* slab model of the orthorhombic Pca21 HfO₂ (001) surface (free-standing, 6 cation layers), polar axis [001], (1×2) surface cell of 52 Å² with 1 × (F⁻ adsorbed on the P+ surface, F substituted for O on the P− surface): one-shot HSE06 on r²SCAN+rVV10 orbitals and geometries (remark: not checked against measurements) bulk energy of the parent phase with respect to monoclinic P21/c bulk 71.9 meV per cation
* slab model of the orthorhombic Pca21 ZrO₂ (001) surface (free-standing, 2 cation layers), bare surfaces, in-plane lattice vectors optimized, as-cleaved areas, polar c-axis, faces assigned from the as-cleaved polarization: r²SCAN+rVV10 (remark: not checked against measurements) bulk energy of the parent phase with respect to monoclinic P21/c bulk 34.8 meV per cation